First-principles data

compound & symmetry & system & method & remark & result \\
\hline
Cr4TaTi & F-43m & - & optB88-vdW & - & electronic density of states near the Fermi level (within about 0.2 eV) 0.683 states/eV per atom \\
O6Sc3Y & R-3 & - & PET-OMat-S (machine-learned potential) & - & mean phonon thermal conductivity κ_ph at a temperature of 300 K 7.164 W/(m K); lattice thermal conductivity perpendicular to the c axis at 300 K 8.204 W/(m K); c-axis lattice thermal conductivity at 300 K 5.083 W/(m K); isotropic average of the lattice thermal conductivity tensor at 300 K in the absence of isotopic disorder 7.165 W/(m K) \\
Au2SnTi & P4/mmm & - & LDA & without LO-TO splitting & top zone-centre optical mode 234 cm-1 \\
CuHfNiRh & Pmmm & (001) plane strained biaxially by -1.6% & LDA & - & volume 13.0 Å3/atom \\
LaNiO4 & P-1 & -1% uniaxial deformation along [001] & PET-OMat-S (machine-learned potential) & - & volume 13.1 Å3/atom \\
F4Rb2V & I4/mmm & - & PBEsol+SOC & - & magnetic moment 0.00 Bohr magnetons per atom \\
AlNaS2 & R3m & - & RPA@r2SCAN & - & E_form -1.53 eV atom⁻¹ \\
AgInLaSr & P4mm & - & HSE06 & - & calculated E_g 0.00 eV \\
In2Ni & I4/mcm & - & SG4 & - & volume 18.0 Å3/atom \\
double perovskite Ba2MnWO6 & Fm-3m & - & PBEsol+U & not the ground state & magnetic moment 0.50 Bohr magnetons per atom \\
AgBa2Sr & P4mm & - & vdW-DF3-opt2 & - & volume 43.1 Å3/atom \\
Ta5Pd & Cmmm & - & PBEsol & - & volume 17.1 Å3/atom \\